DFT results

cadmium germanium phosphide chalcopyrite, Fe substituting for Ge (Fe_Ge), 1 in every 8 substituted | DD-r²SCANH | calculated largest energy gap near the Fermi level 1.034 eV | calculated HOMO-LUMO gap 1.034 eV [lab value: undoped CdGeP2 (chalcopyrite, I-42d): band gap 1.72 eV (298 K, direct)]
tetragonal PbTiO3 (space group P4mm), Sn substituting for Pb, 1 in 8 | r²SCAN+rVV10 | calculated largest energy gap near the Fermi level 1.605 eV | calculated HOMO-LUMO gap 1.605 eV
cubic cesium potassium antimonide, Na substituting for Cs (Na_Cs), 1 in every 8 substituted | HSE06 | calculated largest energy gap near the Fermi level 1.067 eV | calculated HOMO-LUMO gap 1.067 eV [lab value: CsK2Sb (cubic, Fm-3m): band gap 1.0 eV (p-type photocathode)]
CsZnInCl6 (space group P312), neutral F interstitial defect (F_i), cell size N_atoms = 27 | HSE06 (remark: doubtful) | calculated largest energy gap near the Fermi level 2.366 eV
FrKAu4P2 (space group I-4m2), Cu substituting for Au (Cu_Au), 1 in every 16 substituted | DD-RSH-CAM | calculated largest energy gap near the Fermi level 1.707 eV | calculated HOMO-LUMO gap 1.707 eV
K4AgAuP2 (space group C2/m), neutral P-on-Ag antisite, 32-atom cell | HSE06 | calculated largest energy gap near the Fermi level 1.358 eV | calculated HOMO-LUMO gap 1.358 eV
Ca6Si2O (space group P21/c), Ti substituting for Ca (Ti_Ca) (site 1 of 3), 1 in every 24 substituted | LC-ωPBE | calculated largest energy gap near the Fermi level 4.845 eV | calculated HOMO-LUMO gap 4.845 eV | total magnetization of the cell 2 μB | largest local spin magnetic moment μ_spin 1.541 μB
beta-aluminum titanate (space group Cmcm), Ru substituting for Ti (Ru_Ti), 1 in every 6 substituted | HLE17 | calculated largest energy gap near the Fermi level 0.755 eV | calculated HOMO-LUMO gap 0.755 eV
Ge5Si (space group R32) | HSE06 | calculated largest energy gap near the Fermi level 0.627 eV | calculated HOMO-LUMO gap 0.627 eV
Ni2SeS3, neutral S vacancy in a sheet, 36-atom cell | HSE06 | calculated largest energy gap near the Fermi level 0.587 eV | calculated HOMO-LUMO gap 0.587 eV
MnAlF5 (space group Cmcm), Ga substituting for Al (Ga_Al), 1 in every 6 substituted | RS-DDH | calculated largest energy gap near the Fermi level 8.359 eV | calculated HOMO-LUMO gap 8.359 eV | total magnetization of the cell 30 μB | largest local spin magnetic moment μ_spin 4.682 μB
K2LiGaF6 (space group Fm-3m) | r²SCAN+D3(BJ)-ATM | calculated largest energy gap near the Fermi level 7.653 eV | calculated HOMO-LUMO gap 7.653 eV